First-principles data

LaCu$_4$In [F$\bar{4}$3m], neutral antisite La on the Cu sublattice (La$_\text{Cu}$), 24-atom cell, chemical potentials of the pure elements / PET-MAD-S 1.6 (machine-learned potential) / energy of formation 1.90 eV
La$_3$TiPd$_{12}$ [P4/mmm], neutral Pd vacancy (V$_\text{Pd}$) (site 5 of 5), 32-atom cell, chemical potentials of the pure elements / r²SCAN / energy of formation 1.64 eV
B3NPAs [Cm], neutral B vacancy (next to 2 N), 24-atom cell, from the pure elements / optB86b-vdW (remark: doubtful: it includes the strain energy of another functional's geometry) / energy of formation 1.66 eV
Hf5IrGa2 [Fmmm], neutral Xe interstitial, 32-atom cell, from the pure elements / PET-OMat-S (machine-learned potential) / energy of formation 6.41 eV
Sc4InGeC2 [P-6m2], neutral Ge vacancy, 32-atom cell, from the pure elements / optB88-vdW (remark: doubtful: it includes the strain energy of another functional's geometry) / energy of formation 1.68 eV
MgScNi [P4/mmm], neutral O interstitial (O$_\text{i}$), 24-atom cell, chemical potentials of the pure elements / r²SCAN-L (remark: doubtful: it includes the strain energy of another functional's geometry) / energy of formation -4.37 eV
HfPt5Al [P4/mmm], neutral Al interstitial, 28-atom cell, from the pure elements / r²SCAN+SOC (remark: doubtful: it includes the strain energy of another functional's geometry) / energy of formation -2.27 eV
Pd3AuTe8 [C2/m], neutral Te vacancy (site 3 of 3), 36-atom cell, from the pure elements / GGA-PBEsol / energy of formation 1.48 eV